Calculated properties

TiNbN2 (space group P4/mmm, #123), (110) plane strained biaxially by +0.8% by DFT (PBEsol) (remark: doubtful) => average Fermi velocity 7.542 10⁵ m/s
Li2CdSn (space group Fm-3m, #225) by DFT (LDA) (remark: doubtful) => average Fermi velocity 9.546 10⁵ m/s
AgAsSe2 (space group R-3m) by DFT (PBEsol) => average Fermi velocity 5.118 10⁵ m/s
HfN (space group F-43m), at 5 GPa by DFT (PBEsol) (remark: doubtful) => average Fermi velocity 7.606 10⁵ m/s
Nb2CN (space group P4/mmm, #123), [001], [110] shear strain component = +1.5% by DFT (PBE) => average Fermi velocity 7.597 10⁵ m/s, strain energy E_s 1.038 meV/atom, τ 2.053 GPa
WMoN2 (space group P3m1, #156), (10-10) plane strained biaxially by -3% by DFT (LDA) (remark: doubtful: the k-mesh, or the interpolation on it, may be too coarse) => average Fermi velocity 3.521 10⁵ m/s
InAlAsN (space group Pmm2, #25), (001) plane strained biaxially by -1.5% by DFT (PBE) => average Fermi velocity 7.180 10⁵ m/s, strain energy E_s 3.641 meV/atom, mean in-plane normal stress in the tension-positive convention -1.990 GPa
BiI (bismuth monoiodide) (space group P6_3/mmc, #194) by DFT (LDA) => average Fermi velocity 4.964 10⁵ m/s, energy per atom referenced to the C2/m structure 678.9 meV/atom